Computed values

monoclinic zirconium(IV) oxide, vanadium dopant on a Zr site, charge 0, spin 1/2, about C1 symmetry, nucleus: Zr with 7 O at 2.07 to 2.28 Å, 3.31 Å from the atom with the most spin by r2SCAN on HSE06 geometries => net spin on the atom (in its Voronoi cell) 0.005 electrons
wurtzite gallium mononitride (space group P63mc, no. 186), Sc_Ga–N_i center, μ_tot(q = +1) = 2 μB, μ_tot(q = 0) = 1 μB by HISS (remark: such values missed their lab check) => emission width at 0 K (electron capture at charge +1) 0.51 eV, emission width at 0 K (hole capture at charge 0) 0.50 eV
hydroxylated (111)-oriented slab of bixbyite Y2O3 with 3.1 bridged OH groups per nm², surface Y atom (bonded to 6 O, and to O of the adsorbate; 1.5 Å below the adsorbate-free surface's top heavy atom; one of 2 alike) beside reacted HCOOH (split into CHO2 (on Y) and H (on O)), adsorbed at a surface density of 0.52 × 10¹⁴ per cm² by HSE06 ΔSCF on r2SCAN+rVV10 geometries (remark: its lab check passed, but had no case like this; other products may be lower; less sure for a transition metal in a compound) => core-level Y 3d5/2 binding-energy shift (relative to the substrate's own line) 0.54 eV
the reaction 5 Ti(N(CH3)2)2Cl2(g) + 13 SiH3CH3(g) → Ti5Si3(s) + 10 CH3NCH2(g) + 10 SiH3Cl(g) + 3 H2(g) + 13 CH4(g) by rev-vdW-DF2 (remark: this method missed its lab check, putting depositions too far uphill) => electronic reaction energy 13.32 eV, reaction free energy with each gas at 1 bar (200 °C) 1.48 eV, reaction free energy with each gas at 1 bar (300 °C) -0.73 eV, reaction free energy with each gas at 1 bar (400 °C) -2.95 eV
Si(100)-(2×1), with one H on each dimer atom, reaction Si-H* + Sb(NMe2)3 → Si-Sb(NMe2)2* + HNMe2 (ligand exchange on a hydrogen-ended surface), 1.18 nm² cell by transition-state theory on rev-vdW-DF2//r2SCAN+rVV10 (remark: not checked against measurements) => log10 of the rate constant of crossing the barrier in s⁻¹ (from the adsorbed state, 100 °C) 6.9, log10 of the rate constant of crossing the barrier in s⁻¹ (from the adsorbed state, 200 °C) 8.1, log10 of the rate constant of crossing the barrier in s⁻¹ (from the adsorbed state, 300 °C) 8.9, log10 of the rate constant of crossing the barrier in s⁻¹ (from the adsorbed state, 400 °C) 9.4
amorphous phase of In-Ga-Zn-O with 3:2:1 cation stoichiometry, Ga atom (bonded to 4 O at 1.81 to 1.87 Å), defect-free, melt-quenched sample 3 by HSE06 on r2SCAN geometries (remark: such values missed their lab check; a learned potential made the glass) => quadrupole coupling C_Q of ⁷¹Ga -16.0 MHz
rhombohedral lithium metaniobate (space group R3c, no. 161), point defect Pb_Nb by r2SCAN with HSE06 band edges (remark: a further charge may be stable; this method missed its lab check) => highest stable charge 1 e, lowest stable charge -3 e
gas-phase dissociative electron attachment e⁻ + Cu(acac)(PMe3) → Cu(acac)⁻ + PMe3, acac: acetylacetonato by ωB97M-V//ωB97X-D3(BJ) (remark: not checked against measurements) => thermochemical threshold energy at 0 K 1.44 eV
amorphous phase of In-Ga-Zn-O with 1:4:1 cation stoichiometry, O atom (neighbours Ga at 1.90 Å (which has 4 O), Zn at 1.92 Å (4 O), Ga at 1.95 Å (5 O), Zn at 2.40 Å (4 O); 2.44 Å from the defect) at interstitial H (charge -1; as H on metal; nearest metals Ga at 1.7 Å, Zn at 1.9 Å, Zn at 2.6 Å, Ga at 3.1 Å and Ga at 3.3 Å) by r2SCAN ΔSCF (remark: not checked against measurements; a learned potential made the glass; usually not the lowest form at this charge; without the cell's charged background, about 0.2 eV higher per unit of positive charge) => core-level O 1s binding-energy shift (relative to its element's mean in the defect-free film) -0.50 eV
HCOOH* → HCOO* + H* on Ru(0001) at a DMPD precoverage of 1.3 nm⁻², 1.59 nm² cell, dmpd: 2,4-dimethylpentadienyl by optB88-vdW//rev-vdW-DF2 (remark: not checked against measurements) => reaction energy (each species adsorbed separately) -1.08 eV
amorphous In-Ga-Zn oxide (In:Ga:Zn = 2:3:1), O atom (bonded to 3 In and 1 Zn at 1.98 to 2.20 Å), defect-free, quenched sample 5 by r2SCAN meta-GGA (remark: such values missed their lab check; a learned potential made the glass) => quadrupole coupling C_Q of ¹⁷O -1.99 MHz, field-gradient asymmetry η 0.33
amorphous InGaO_x (In/Ga = 1/1), Ga atom (bonded to 4 O; 3.35 Å from the defect) at interstitial H (charge -1; as H on metal; nearest metals Ga at 1.5 Å, Ga at 1.7 Å, Ga at 2.9 Å, In at 3.0 Å and In at 3.3 Å) by HSE06 on r2SCAN geometries (remark: such values missed their lab check; a learned potential made the glass; usually not the lowest form at this charge) => quadrupole coupling C_Q of ⁷¹Ga -11.8 MHz